We ran DFT (PBEsol) on the band of the Si-O stretch of OH bonded to Si (the higher in wavenumber of 2 such; one mode per cell) at the reacting site after the step O-Ru(EtCp)* + N2H4 → O-Ru(NHNH2)* + EtCpH (earlier: Ru(EtCp)(dmpd) binds at O-H and loses dmpd as Hdmpd; dmpd = 2,4-dimethylpentadienyl) on α-cristobalite SiO2(101) with 4.9 single silanols per nm² (1.6 nm² cell) (remark: the product may have lower forms) and found that its d$_{avg}$ of the bonds involved in the stretching mode is 1.613 angstrom.
When the band of the C-C stretch of CH bonded to two C, Pt and Ru (mixed with the bend of CH bonded to two C, Pt and Ru; the lower in wavenumber of 2 such; 2 modes per cell) at the reacting site after the step Pt(MeCp)Me3 → C9H15Pt* + H* (Pt(MeCp)Me3 dissociates at a C-H bond of the ring's methyl) on pristine Ru(0001) slab (in-plane cell area of 1.0 nm²) is calculated with r2SCAN+rVV10 (remark: the product may have lower forms), the d$_{avg}$ of the bonds involved in the stretching mode is 1.472 angstrom, the Cartesian IFC between the bonded atoms in the bond direction is 21.0 eV/Å² and the proportion of the band due to the named motion is 42 %.
We ran r2SCAN+rVV10 on the band of the C-O stretch of CO bonded to Ru (the higher in wavenumber of 2 such; one mode per cell) at the reacting site after the step Ru(chd)(CO)3 → Ru(chd)(CO)2* + CO (chd = 1,3-cyclohexadiene) on β-Si3N4(0001) with 6.0 NH2 and 6.0 NH per nm² (1.5 nm² cell) (remark: the product may have lower forms) and found that its d$_{avg}$ of the bonds involved in the stretching mode is 1.160 angstrom and its Cartesian IFC between the bonded atoms in the bond direction is 93.7 eV/Å².
We ran rev-vdW-DF2 on the band of the Si-H stretch of SiH2 bonded to two O (the higher in wavenumber of 2 such; one mode per cell) at the reacting site after the step O-H* + O-SiH3* → (O)2SiH2* + H2 (earlier: SiH3(NiPr2) binds at O-H and loses NiPr2 as HNiPr2) on amorphous InGaZnO4 with 6.9 OH per nm² (1.2 nm² cell) (remark: one small patch, and a learned potential made the glass; the product may have lower forms) and found that its d$_{avg}$ of the bonds involved in the stretching mode is 1.493 angstrom.